Calculated properties

r²SCAN run on Lu(CH3ON)2(HCO2)3 in C2 finished: size of the Lu NMR quadrupolar coupling CQ = 372 MHz, highest Lu NQR frequency = 72.9 MHz
r²SCAN run on titanium niobium carbide (Ti2NbC) in C2/m finished: size of the Nb NMR quadrupolar coupling CQ = 43.0 MHz, highest Nb NQR frequency = 6.85 MHz, electric field gradient (EFG) Vzz at carbon nuclei = 0.56 ×10²¹ V/m², electric field gradient asymmetry η at the carbon nucleus = 0.75
r²SCAN run on Sc3CoAl3Sn2 in P-62m finished: size of the Co NMR quadrupolar coupling CQ = 28.7 MHz, highest Co NQR frequency = 6.16 MHz, electric field gradient (EFG) Vzz at aluminum nuclei = -2.49 ×10²¹ V/m², electric field gradient asymmetry η at the aluminum nucleus = 0.08, size of the Al NMR quadrupolar coupling CQ = 8.82 MHz, highest Al NQR frequency = 2.64 MHz
r²SCAN run on Hf3Zr2Pt3 intermetallic in P63/mcm finished: size of the Zr NMR quadrupolar coupling CQ = 68.5 MHz, highest Zr NQR frequency = 20.5 MHz
r²SCAN run on HfTaMnRu intermetallic in P4mm finished: size of the Mn NMR quadrupolar coupling CQ = 7.98 MHz, highest Mn NQR frequency = 2.39 MHz, electric field gradient (EFG) Vzz at ruthenium nuclei = -0.58 ×10²¹ V/m², electric field gradient asymmetry η at the ruthenium nucleus = 0.00, size of the Ru NMR quadrupolar coupling CQ = 6.50 MHz, highest Ru NQR frequency = 1.95 MHz
r²SCAN run on HfCo2Zn intermetallic in P4/mmm finished: size of the Co NMR quadrupolar coupling CQ = 27.1 MHz, highest Co NQR frequency = 5.75 MHz, electric field gradient (EFG) Vzz at zinc nuclei = 2.95 ×10²¹ V/m², electric field gradient asymmetry η at the zinc nucleus = 0.00, size of the Zn NMR quadrupolar coupling CQ = 8.71 MHz, highest Zn NQR frequency = 2.61 MHz
r²SCAN run on rubidium copper plutonium sulfide (RbCuPu2S4) in Cmcm finished: size of the Cu NMR quadrupolar coupling CQ = 10.4 MHz, highest Cu NQR frequency = 5.52 MHz
r²SCAN run on strontium calcium germanide (Sr4CaGe3) in I4/mcm finished: size of the Ca NMR quadrupolar coupling CQ = 4.75 MHz, highest Ca NQR frequency = 1.02 MHz
r2SCAN+U run on lutetium chromium oxide (LuCrO4) in I4122 finished: size of the Cr NMR quadrupolar coupling CQ = 38.6 MHz, highest Cr NQR frequency = 20.2 MHz, electric field gradient (EFG) Vzz at oxygen nuclei = 4.19 ×10²¹ V/m², electric field gradient asymmetry η at the oxygen nucleus = 0.95, size of the O NMR quadrupolar coupling CQ = 2.60 MHz, highest O NQR frequency = 0.693 MHz
r2SCAN+rVV10 run on magnesium zinc chloride (MgZn2Cl6) in Ibam finished: size of the Zn NMR quadrupolar coupling CQ = 4.77 MHz, highest Zn NQR frequency = 1.30 MHz
r²SCAN run on Hf2ZnAl3 intermetallic in P63/mmc finished: size of the Zn NMR quadrupolar coupling CQ = 10.2 MHz, highest Zn NQR frequency = 3.07 MHz, electric field gradient (EFG) Vzz at aluminum nuclei = -0.71 ×10²¹ V/m², electric field gradient asymmetry η at the aluminum nucleus = 0.89, size of the Al NMR quadrupolar coupling CQ = 2.51 MHz, highest Al NQR frequency = 0.676 MHz
r2SCAN+U+rVV10 run on potassium manganese indium chloride (KMnInCl4) in P21/m finished: size of the Mn NMR quadrupolar coupling CQ = 12.9 MHz, highest Mn NQR frequency = 3.52 MHz, electric field gradient (EFG) Vzz at indium nuclei = -1.84 ×10²¹ V/m², electric field gradient asymmetry η at the indium nucleus = 0.75, size of the In NMR quadrupolar coupling CQ = 34.4 MHz, highest In NQR frequency = 5.47 MHz
r²SCAN run on cesium lithium neptunium oxide (Cs2LiNp3O12) in R-3m finished: size of the Li NMR quadrupolar coupling CQ = 0.020 MHz, highest Li NQR frequency = 0.010 MHz, electric field gradient (EFG) Vzz at neptunium nuclei = 115 ×10²¹ V/m², electric field gradient asymmetry η at the neptunium nucleus = 0.16
r²SCAN run on Sc3AuAl3Sn2 intermetallic in P-62m finished: size of the Al NMR quadrupolar coupling CQ = 2.98 MHz, highest Al NQR frequency = 0.819 MHz, electric field gradient (EFG) Vzz at tin nuclei = -11.8 ×10²¹ V/m², electric field gradient asymmetry η at the tin nucleus = 0.00
r²SCAN run on SrNiRhSn2 intermetallic in P4/nmm finished: size of the Ni NMR quadrupolar coupling CQ = 10.6 MHz, highest Ni NQR frequency = 5.30 MHz, electric field gradient (EFG) Vzz at rhodium nuclei = 0.83 ×10²¹ V/m², electric field gradient asymmetry η at the rhodium nucleus = 0.00
r²SCAN run on Sr3CaGe2 in Ibam finished: size of the Ge NMR quadrupolar coupling CQ = 6.93 MHz, highest Ge NQR frequency = 1.15 MHz
r2SCAN+rVV10 run on barium copper antimonide (BaCuSb) in I41md finished: size of the Cu NMR quadrupolar coupling CQ = 49.7 MHz, highest Cu NQR frequency = 24.8 MHz, electric field gradient (EFG) Vzz at antimony nuclei = -16.2 ×10²¹ V/m², electric field gradient asymmetry η at the antimony nucleus = 0.10, size of the Sb NMR quadrupolar coupling CQ = 212 MHz, highest Sb NQR frequency = 63.6 MHz
r²SCAN run on BaAuInGa2 in Imm2 finished: size of the In NMR quadrupolar coupling CQ = 173 MHz, highest In NQR frequency = 28.8 MHz
r²SCAN run on ZrPt9Al2 intermetallic in P4/mmm finished: size of the Al NMR quadrupolar coupling CQ = 0.145 MHz, highest Al NQR frequency = 0.044 MHz
r2SCAN+rVV10 run on cesium gadolinium bromide (Cs3Gd2Br9) in R-3c finished: size of the Gd NMR quadrupolar coupling CQ = 152 MHz, highest Gd NQR frequency = 75.9 MHz
r²SCAN run on scandium manganese cobalt germanide (ScMnCoGe2) in I-4m2 finished: size of the Mn NMR quadrupolar coupling CQ = 12.2 MHz, highest Mn NQR frequency = 3.67 MHz, electric field gradient (EFG) Vzz at cobalt nuclei = 4.39 ×10²¹ V/m², electric field gradient asymmetry η at the cobalt nucleus = 0.00, size of the Co NMR quadrupolar coupling CQ = 44.6 MHz, highest Co NQR frequency = 9.56 MHz
r2SCAN+rVV10 run on BaSr2In2As4 in C2/m finished: size of the Sr NMR quadrupolar coupling CQ = 25.4 MHz, highest Sr NQR frequency = 4.23 MHz, electric field gradient (EFG) Vzz at indium nuclei = -7.58 ×10²¹ V/m², electric field gradient asymmetry η at the indium nucleus = 0.59, size of the In NMR quadrupolar coupling CQ = 142 MHz, highest In NQR frequency = 22.9 MHz
r²SCAN run on CaCuAu4Ga2 intermetallic in R-3m finished: size of the Cu NMR quadrupolar coupling CQ = 3.85 MHz, highest Cu NQR frequency = 1.92 MHz, electric field gradient (EFG) Vzz at gallium nuclei = 5.35 ×10²¹ V/m², electric field gradient asymmetry η at the gallium nucleus = 0.00, size of the Ga NMR quadrupolar coupling CQ = 22.1 MHz, highest Ga NQR frequency = 11.1 MHz
r2SCAN+rVV10 run on Rb2TcIBr5 in I4mm finished: size of the Tc NMR quadrupolar coupling CQ = 2.15 MHz, highest Tc NQR frequency = 0.358 MHz, electric field gradient (EFG) Vzz at iodine nuclei = 50.2 ×10²¹ V/m², electric field gradient asymmetry η at the iodine nucleus = 0.00, size of the I NMR quadrupolar coupling CQ = 835 MHz, highest I NQR frequency = 251 MHz
r2SCAN+rVV10 run on C10H12CuN2O8S2 in P21/c finished: size of the Cu NMR quadrupolar coupling CQ = 64.6 MHz, highest Cu NQR frequency = 32.3 MHz, electric field gradient (EFG) Vzz at sulfur nuclei = 0.38 ×10²¹ V/m², electric field gradient asymmetry η at the sulfur nucleus = 0.79, size of the S NMR quadrupolar coupling CQ = 0.639 MHz, highest S NQR frequency = 0.351 MHz
r²SCAN run on La3In intermetallic in P63/mmc finished: size of the In NMR quadrupolar coupling CQ = 27.0 MHz, highest In NQR frequency = 4.51 MHz
r²SCAN run on Ba2Ag4Zn3In intermetallic in P-4m2 finished: size of the In NMR quadrupolar coupling CQ = 87.2 MHz, highest In NQR frequency = 14.5 MHz
r²SCAN run on CaTa2Ir2 in I4/mmm finished: size of the Ta NMR quadrupolar coupling CQ = 1852 MHz, highest Ta NQR frequency = 397 MHz
r2SCAN+U+rVV10 run on Na4MnCl6F in I-4m2 finished: size of the Mn NMR quadrupolar coupling CQ = 48.5 MHz, highest Mn NQR frequency = 14.5 MHz, electric field gradient (EFG) Vzz at fluorine nuclei = 0.38 ×10²¹ V/m², electric field gradient asymmetry η at the fluorine nucleus = 0.00
r²SCAN run on NbVCu intermetallic in P21/m finished: size of the V NMR quadrupolar coupling CQ = 2.95 MHz, highest V NQR frequency = 0.628 MHz, electric field gradient (EFG) Vzz at copper nuclei = 0.35 ×10²¹ V/m², electric field gradient asymmetry η at the copper nucleus = 0.72, size of the Cu NMR quadrupolar coupling CQ = 1.87 MHz, highest Cu NQR frequency = 1.01 MHz
r²SCAN run on KGaAsH in P3m1 finished: size of the Ga NMR quadrupolar coupling CQ = 12.1 MHz, highest Ga NQR frequency = 6.07 MHz, electric field gradient (EFG) Vzz at arsenic nuclei = -13.7 ×10²¹ V/m², electric field gradient asymmetry η at the arsenic nucleus = 0.00, size of the As NMR quadrupolar coupling CQ = 103 MHz, highest As NQR frequency = 51.5 MHz
r2SCAN+rVV10 run on chromous hydrazine sulfate in P-1 finished: size of the S NMR quadrupolar coupling CQ = 2.81 MHz, highest S NQR frequency = 1.47 MHz